Simulation summary

Q: What does HSE06 give for an N dangling bond (backed by three Ga) with added H near the interface of Al2SiO5 on GaN(0001) (1.3 Å from the Al2SiO5/N-face GaN(000-1) interface (interface 2), on the GaN side) (remark: one site in one model; a lower structure may be missing; not checked against measurements)?
A: The binding energy (positive if bound) relative to interstitial H 5.1 Å into the GaN (Fermi level at the VBM of GaN) is 1.95 eV, the binding energy (positive if bound) relative to interstitial H 5.1 Å into the GaN (Fermi level at mid-gap of GaN) is 3.29 eV and the binding energy (positive if bound) relative to interstitial H 5.1 Å into the GaN (Fermi level at the CBM of GaN) is 2.41 eV.

Q: What does r2SCAN give for an N dangling bond (backed by three Ga) with added H near the interface of Al2O3 on GaN(0001) (1.3 Å from the Al2O3/N-face GaN(000-1) interface (interface 2), on the GaN side) (remark: one site in one model; a lower structure may be missing; not checked against measurements)?
A: The binding energy (positive if bound) relative to interstitial H 5.1 Å into the GaN (Fermi level at the VBM of GaN) is 2.24 eV, the binding energy (positive if bound) relative to interstitial H 5.1 Å into the GaN (Fermi level at mid-gap of GaN) is 3.06 eV and the binding energy (positive if bound) relative to interstitial H 5.1 Å into the GaN (Fermi level at the CBM of GaN) is 2.84 eV.